DFT results

With HISS, we obtain for Cl-doped amorphous Ga-Zn-O (one Cl_O, Ga:Zn = 1:2) (first shell of the O site before the defect is introduced: Ga at 1.89 Å, Zn at 1.96, 2.01 and 2.02 Å) (remark: a learned potential made the glass; not checked against measurements; one site in one model; the ion has left its site, so it's more like an interstitial near a neutral vacancy; includes a lasting rearrangement of the glass) a (1-/1+) level's depth below the conduction band minimum of -0.12 eV.

Calculations on Ni(Si) in zinc-blende Si0.5Ge0.5 (ordered compound, not a random alloy, M_tot(q = -1) = 1 μB, M_tot(q = -2) = 2 μB) with HSE (remark: the spin is unsure) yield a (2-/1-) level relative to the valence band maximum of 0.67 eV and a (2-/1-) level's depth below the conduction band minimum of 0.42 eV.

Calculations on the reaction Si-CH3 + H2 → Si-H + CH4 of one molecule with one Si-CH3 bond in hydrogenated amorphous silicon carbon nitride (SiCN:H) with 39 at.% H (model composition Si36N22C28H54) (site selected for a low-lying product state, Si–C distance 1.85 Å, first shell of 2 N and 2 C for the attacked Si, 3 H and 1 Si for the leaving C, Si–C–neighbor angles 108°, 110°, 114°) with r²SCAN+rVV10 (remark: barely checked against measurements; the glass is a bond-switching model; other bonds change too; probably about 0.2 eV too low, to judge by coupled cluster on molecules) yield a transition-state energy relative to the gas-phase molecule and pristine glass of 2.78 eV and a ΔE‡ relative to the molecule's lowest minimum beside the bond of 2.83 eV.

With RPBE at r²SCAN's lattice, we obtain for a C(B)-C(B) pair in BN [F-43m, cubic] (charge +1, Cs symmetry, atom: the defect's C with the longer distance to its nearest N, with 3 N as neighbours) a highest local vibrational mode (LVM) frequency with only this atom allowed to move of 1007 cm-1.

Calculations on a layer of adsorbed CH3O on Si-terminated hexagonal MoSi2(10-11) (cell cross-section 1.07 nm^2) with rev-vdW-DF2 (remark: not checked against measurements; the surface itself rearranges; at best metastable in rev-vdW-DF2) yield an adlayer energy of formation normalized per adsorbate, 9.4 adsorbates per nm², reference gases CH4, H2O and H2 of 0.18 eV.

Calculations on C2H2 on Al-terminated θ-CuAl2(001) with RPBE//rev-vdW-DF2 (remark: the same calculation in rev-vdW-DF2 missed its lab check on binding energies) yield a free energy of adsorption with harmonic vibrational contributions at 200 °C and 10 Pa of -0.51 eV, a free energy of adsorption with harmonic vibrational contributions at 300 °C and 10 Pa of -0.26 eV and a free energy of adsorption with harmonic vibrational contributions at 400 °C and 10 Pa of 0.00 eV.

Calculations on the reaction MoCl5 → MoCl4* + Cl* at a full inhibitor layer of bis(dimethylamino)dimethylsilane (bound by SiMe2(NMe2)2 + 2 H* → SiC4H13N* + C2H7N; 2.0 per nm²) on amorphous WO3 with 4.1 OH per nm² (a model of tungsten's native oxide) (1.46 nm² cell, gas at 10 Pa) with transition-state theory on r²SCAN+rVV10 (remark: not checked against measurements; from a constrained structure, not a true saddle; one patch of a glass that a learned potential made; the reference layer relaxed to a lower form; with estimated vibrations) yield a log10 of the prefactor of the reaction from the adsorbed state in s⁻¹ at 400 °C of 12.5 and a log10[k(400 °C)/s⁻¹] for the adsorbed precursor state reacting of 10.1.

Calculations on an O atom (in C3H5O; bonded to C, and to Si of the surface) of reacted EtCOOH (split into C3H5O (on Co and Si) and OH (on Si)) on CoSi2(111) (bare, Si-Co-Si termination) (adsorbed at an areal density of 0.91/nm²) with r²SCAN+rVV10 (remark: other products may be lower) yield an internuclear distance of the oxygen-carbon bond of 1.32 Å, a r(O_ads–Si_surf) of 1.75 Å and a perpendicular height above the outermost heavy atom of the adsorbate-free substrate of 1.6 Å.